DFT results

YZrS2 in R-3m, at 12 GPa by DFT-PBEsol -> density of states within about 0.2 eV of the Fermi energy 0.429 states/eV per atom, average vF 7.946 10⁵ m/s
B2 YMg in Pm-3m by DFT-PBEsol -> density of states within about 0.2 eV of the Fermi energy 1.260 states/eV per atom, average vF 3.018 10⁵ m/s, arithmetic mean of the Voigt and Reuss shear moduli 21.05 GPa, modulus of elasticity (Hill average) 54.35 GPa, second-order elastic constant C11 53.65 GPa, second-order elastic constant C12 38.17 GPa; vs experiment: shear modulus = 26.8 GPa (Voigt average from measured stiffnesses), C11 = 53.3 GPa, C12 = 36.4 GPa
Co6TaGeSi in P-6, no spin by DFT-PBE -> density of states within about 0.2 eV of the Fermi energy 1.243 states/eV per atom
hexagonal YNbSe2Te2 in P-6m2 by LDA (VWN) -> density of states within about 0.2 eV of the Fermi energy 0.981 states/eV per atom
orthorhombic TaIrO4 (tantalum iridium oxide) in Cmmm by DFT-PBE -> density of states within about 0.2 eV of the Fermi energy 0.248 states/eV per atom
rhombohedral PtCoO2 (platinum cobalt oxide) in R-3m by DFT-PBEsol (remark: doubtful) -> density of states within about 0.2 eV of the Fermi energy 0.165 states/eV per atom, average vF 6.354 10⁵ m/s
monoclinic ordered Si0.5Ge0.125Sn0.375 in Cm, -1.5% biaxial strain in the (001) plane by DFT-PBEsol -> density of states within about 0.2 eV of the Fermi energy 0.168 states/eV per atom, strain energy 3.711 meV/atom, mean in-plane stress σ∥ (positive = tensile) -1.535 GPa
tetragonal V-Pd-Cu-Mg compound V3PdCu3Mg in P4mm, on the lattice of V3PdCu3Zn by SCAN -> density of states within about 0.2 eV of the Fermi energy 0.544 states/eV per atom
monoclinic ZrTiPd2Si4 (zirconium titanium palladium silicide) in Pm, +3% shear strain between [010] and [001] by DFT-PBEsol -> density of states within about 0.2 eV of the Fermi energy 0.418 states/eV per atom, strain energy 3.234 meV/atom, shear stress σs 2.288 GPa
cubic Y-Li compound YLi3 in Fm-3m by WC -> density of states within about 0.2 eV of the Fermi energy 1.211 states/eV per atom, average vF 2.753 10⁵ m/s
Li2CuBi in Fm-3m, at 8 GPa by DFT-PBEsol -> density of states within about 0.2 eV of the Fermi energy 0.298 states/eV per atom, average vF 8.035 10⁵ m/s
rhombohedral Ta5Al2C3 (tantalum aluminum carbide) in R-3m, -2% biaxial strain in the (0001) plane by BLYP -> density of states within about 0.2 eV of the Fermi energy 0.161 states/eV per atom
In4O4SeTe in C2/m by DFT-PBE -> density of states within about 0.2 eV of the Fermi energy 0.233 states/eV per atom
Ag in C2/m by DFT-PBE -> density of states within about 0.2 eV of the Fermi energy 0.273 states/eV per atom, average vF 13.93 10⁵ m/s
hexagonal TaMoS2Se2 in P-6m2, +3% biaxial strain in the (0001) plane, other dimensions held by PBE+D3(BJ) (remark: doubtful: the average over energy may be far from the value at the Fermi level itself, and can even change the other way) -> density of states within about 0.2 eV of the Fermi energy 0.433 states/eV per atom
cubic Hf-Pd compound HfPd5 in F-43m, at 5 GPa by DFT-PBE -> density of states within about 0.2 eV of the Fermi energy 0.683 states/eV per atom
monoclinic ordered PtGe0.25Si0.75 in Pm, +1% biaxial strain in the (010) plane by PW91 -> density of states within about 0.2 eV of the Fermi energy 0.237 states/eV per atom
PtPdSi2 in Pmc21, +2.4% biaxial strain in the (010) plane by DFT-PBE -> density of states within about 0.2 eV of the Fermi energy 0.253 states/eV per atom, strain energy 11.77 meV/atom, mean in-plane stress σ∥ (positive = tensile) 4.981 GPa
Y3TiO6 in P-62m, +2.25% biaxial strain in the (0001) plane, other dimensions held by DFT-r2SCAN -> density of states within about 0.2 eV of the Fermi energy 0.398 states/eV per atom, degree of spin polarisation around EF 79.56 %, maximum local spin moment 0.667 Bohr magnetons, mean in-plane stress σ∥ (positive = tensile) 4.745 GPa
tetragonal Na-Sr-Bi compound Na5Sr2Bi3 in I4/mmm by PBE+D3 -> density of states within about 0.2 eV of the Fermi energy 0.027 states/eV per atom
4H-Au in P63/mmc by rev-vdW-DF2 -> density of states within about 0.2 eV of the Fermi energy 0.290 states/eV per atom
MoFeCuMg in P4mm by DFT-PBE -> density of states within about 0.2 eV of the Fermi energy 0.688 states/eV per atom, average vF 3.220 10⁵ m/s, degree of spin polarisation around EF -32.83 %, maximum local spin moment 2.470 Bohr magnetons
trigonal HfTa3C2N2 in P3m1, -1.6% uniaxial strain along [0001] by DFT-PBE -> density of states within about 0.2 eV of the Fermi energy 0.401 states/eV per atom, strain energy 4.395 meV/atom, tension-positive uniaxial stress -8.150 GPa
trigonal PdPtTe2 (palladium platinum telluride) in P-3m1, +1.2% uniaxial strain along [1-100] by DFT-PBEsol -> density of states within about 0.2 eV of the Fermi energy 0.509 states/eV per atom, strain energy 0.517 meV/atom, tension-positive uniaxial stress 0.692 GPa